Computed values

| Crystal | Symmetry | Method | Unscreened intraband plasma energy [eV] | Smallest principal Drude plasma energy ħω_p [eV] | Energy of the lowest-lying plasmon [eV] | Quasi-static Q_LSPR (−ε_1/ε_2) at 633 nm | Total solar absorptance of an opaque surface [%] | T_lum (film thickness 10 nm) [%] |
|---|---|---|---|---|---|---|---|---|
| Ca2MgPd3Ge4 | No. 115 | r2SCAN meta-GGA | 5.20 | 4.26 | 13.64 | 1.3 | 33 | 49 |